With PET-OMat-S (machine-learned potential), we obtain for Ti₆AgSn (space group P6̄m2) a polycrystalline shear modulus in the Voigt-Reuss-Hill approximation of 48.53 GPa, a polycrystalline Young's modulus (Hill) of 127.3 GPa, an elastic tensor component C11 of 179.5 GPa, an elastic tensor component C12 of 87.31 GPa, an elastic tensor component C13 of 71.14 GPa and an elastic tensor component C33 of 196.8 GPa.

Calculations on SrLi₂SiSSe₃ (space group Cm) with MACE-MPA-0 (machine-learned potential) yield a polycrystalline shear modulus in the Voigt-Reuss-Hill approximation of 21.41 GPa, a polycrystalline Young's modulus (Hill) of 54.83 GPa, a Poisson's ratio ν_H in the Hill approximation of 0.281, a v_L (polycrystal) of 4.421 km/s, a transverse sound velocity v_t of the polycrystalline aggregate of 2.441 km/s and a Debye temperature from elastic constants of 284.6 K.

Calculations on KAg₂Cl₃ (space group Immm) with SevenNet-l3i5 (machine-learned potential) yield a polycrystalline shear modulus in the Voigt-Reuss-Hill approximation of 6.55 GPa, a polycrystalline Young's modulus (Hill) of 18.02 GPa, a Poisson's ratio ν_H in the Hill approximation of 0.375, a v_L (polycrystal) of 2.960 km/s, a transverse sound velocity v_t of the polycrystalline aggregate of 1.325 km/s and a Debye temperature from elastic constants of 148.7 K.

With PET-MAD-S 1.6 (machine-learned potential), we obtain for MgCd3Se2Te2 (space group Amm2) a polycrystalline shear modulus in the Voigt-Reuss-Hill approximation of 13.95 GPa, a polycrystalline Young's modulus (Hill) of 37.64 GPa, a Poisson's ratio ν_H in the Hill approximation of 0.349, a v_L (polycrystal) of 3.429 km/s, a transverse sound velocity v_t of the polycrystalline aggregate of 1.651 km/s and a Debye temperature from elastic constants of 175.1 K.

With PBEsol, we obtain for Cu₂TlAlOSe₃ (space group P1) a polycrystalline shear modulus in the Voigt-Reuss-Hill approximation of 19.05 GPa, a polycrystalline Young's modulus (Hill) of 52.31 GPa, a Poisson's ratio ν_H in the Hill approximation of 0.373, a v_L (polycrystal) of 3.845 km/s, a transverse sound velocity v_t of the polycrystalline aggregate of 1.732 km/s and a Debye temperature from elastic constants of 214.3 K.

Calculations on MgAs₂O₆ (space group P3̄1m) with PBEsol yield a polycrystalline shear modulus in the Voigt-Reuss-Hill approximation of 82.12 GPa, a polycrystalline Young's modulus (Hill) of 206.4 GPa, an elastic tensor component C11 of 351.8 GPa, an elastic tensor component C12 of 135.5 GPa and an elastic tensor component C13 of 53.26 GPa.

Calculations on LiCd₂GaS₄ (space group I4̄2m) with PET-OMat-S (machine-learned potential) yield a polycrystalline shear modulus in the Voigt-Reuss-Hill approximation of 19.75 GPa, a polycrystalline Young's modulus (Hill) of 51.92 GPa, an elastic tensor component C11 of 63.42 GPa, an elastic tensor component C12 of 35.78 GPa, an elastic tensor component C13 of 39.41 GPa and an elastic tensor component C33 of 63.22 GPa.

With PET-OMAD-S (machine-learned potential), we obtain for MoAl₇ (space group P2/m) a polycrystalline shear modulus in the Voigt-Reuss-Hill approximation of 48.06 GPa, a polycrystalline Young's modulus (Hill) of 125.0 GPa, a Poisson's ratio ν_H in the Hill approximation of 0.300, a v_L (polycrystal) of 6.669 km/s, a transverse sound velocity v_t of the polycrystalline aggregate of 3.562 km/s and a Debye temperature from elastic constants of 474.0 K.

Calculations on Ge4Sn2S4TeSe (space group Cm) with PBEsol yield a polycrystalline shear modulus in the Voigt-Reuss-Hill approximation of 27.36 GPa, a polycrystalline Young's modulus (Hill) of 68.63 GPa, a maximum zone-centre phonon frequency ω_max of the modelled cell of 246.4 cm-1, a formation energy referenced to the P3m1 phases of Ge₂SnS₂Se and Ge₂SnS₂Te of 3.454 meV per atom, a Poisson's ratio ν_H in the Hill approximation of 0.254 and a v_L (polycrystal) of 3.945 km/s.

Calculations on Ta₄Nb₃W (space group P4/mmm) with PET-OMat-S (machine-learned potential) yield a polycrystalline shear modulus in the Voigt-Reuss-Hill approximation of 26.62 GPa, a polycrystalline Young's modulus (Hill) of 76.30 GPa, an elastic tensor component C11 of 249.2 GPa, an elastic tensor component C12 of 164.3 GPa, an elastic tensor component C13 of 158.1 GPa and an elastic tensor component C33 of 246.8 GPa.

Calculations on HgGaBr (space group P3m1) with rev-vdW-DF2 yield a polycrystalline shear modulus in the Voigt-Reuss-Hill approximation of 6.28 GPa, a polycrystalline Young's modulus (Hill) of 16.67 GPa, an elastic tensor component C11 of 28.17 GPa, an elastic tensor component C12 of 12.19 GPa and an elastic tensor component C13 of 13.15 GPa.

Calculations on Mg₃PdZn₂ (space group P4/mmm) with PET-MAD-S 1.6 (machine-learned potential) yield a polycrystalline shear modulus in the Voigt-Reuss-Hill approximation of 30.58 GPa, a polycrystalline Young's modulus (Hill) of 78.76 GPa, an elastic tensor component C11 of 77.29 GPa, an elastic tensor component C12 of 59.03 GPa, an elastic tensor component C13 of 51.82 GPa and an elastic tensor component C33 of 77.49 GPa.

With PET-OMAD-S (machine-learned potential), we obtain for RbAg3Mg4Sb4 (space group I4mm) a polycrystalline shear modulus in the Voigt-Reuss-Hill approximation of 11.18 GPa, a polycrystalline Young's modulus (Hill) of 28.01 GPa, a maximum zone-centre phonon frequency ω_max of the modelled cell of 317.1 cm-1, a Poisson's ratio ν_H in the Hill approximation of 0.253, a v_L (polycrystal) of 2.725 km/s and a transverse sound velocity v_t of the polycrystalline aggregate of 1.567 km/s.

With LDA, we obtain for BaSr₂As₂ (space group P3̄m1) a polycrystalline shear modulus in the Voigt-Reuss-Hill approximation of 12.59 GPa, a polycrystalline Young's modulus (Hill) of 32.77 GPa, an elastic tensor component C11 of 66.06 GPa, an elastic tensor component C12 of 31.96 GPa, an elastic tensor component C13 of 30.60 GPa and an elastic tensor component C33 of 22.85 GPa.

Calculations on SnSi5Ge4 (space group Imm2) with PET-OMAD-S (machine-learned potential) yield a polycrystalline shear modulus in the Voigt-Reuss-Hill approximation of 42.59 GPa, a polycrystalline Young's modulus (Hill) of 106.7 GPa, a maximum zone-centre phonon frequency ω_max of the modelled cell of 395.5 cm-1, a formation energy referenced to the Imm2 phases of SnGe₉ and SnSi₉ of 16.68 meV per atom, a Poisson's ratio ν_H in the Hill approximation of 0.252 and an empirically predicted hardness H_V of 6.431 GPa.

With MACE-MPA-0 (machine-learned potential), we obtain for Gd₃HfO (space group P4̄m2) a polycrystalline shear modulus in the Voigt-Reuss-Hill approximation of 42.00 GPa, a polycrystalline Young's modulus (Hill) of 108.7 GPa, a maximum zone-centre phonon frequency ω_max of the modelled cell of 354.5 cm-1, a Poisson's ratio ν_H in the Hill approximation of 0.294, a v_L (polycrystal) of 3.883 km/s and a transverse sound velocity v_t of the polycrystalline aggregate of 2.096 km/s.